Compound	Case	Functional	Remark	Binding energy of F relative to interstitial F at 5.1 Å into the amorphous InGaZnO4, positive for bound, E_F at the a-InGaZnO4 VBM [eV]	F binding energy relative to interstitial F 5.1 Å into a-InGaZnO4, positive if bound, E_F at midgap of a-InGaZnO4 [eV]
nitrogen on the oxygen site with added fluorine near the interface of a-SiO2 on a-InGaZnO4	at a depth of 1.3 Å in amorphous InGaZnO4 from interface 1	DFT-r2SCAN	one site in one model; includes a wider rearrangement of the stack; a lower state of another sort isn't counted; an unsure charge correction; its depth differs with its charge; not checked against measurements	2.06	2.03